r²SCAN predicts that an O atom (bonded to 4 In; 3.11 Å from the defect) at an O vacancy holding one H (charge -1; as H on metal; the missing O was bonded to 2 In and 1 Ga; nearest metals Ga at 1.9 Å, In at 2.3 Å, In at 2.3 Å, In at 3.3 Å and In at 3.5 Å) in a-InGaZnO (In:Ga:Zn = 3:2:1) (remark: such values missed their lab check; a learned potential made the glass; it may ionize in a larger cell; metals trap two of the electrons, and in HSE06 such forms are almost never as stable as charge +1) has a ¹⁷O quadrupole coupling C_Q (eQV_zz/h) of 2.32 MHz and a η_Q of 0.80. HSE06 on r2SCAN geometries gives an O atom (bonded to 2 In and 1 Ga; 2.41 Å from the defect) at interstitial H (charge -1; as H on metal; nearest metals Ga at 1.6 Å, In at 2.0 Å, Ga at 2.7 Å, In at 2.7 Å and Ga at 3.3 Å) in amorphous oxide of In and Ga in the atomic ratio 1:1 (remark: such values missed their lab check; a learned potential made the glass; usually not the lowest form at this charge) a ¹⁷O quadrupole coupling C_Q (eQV_zz/h) of 3.91 MHz.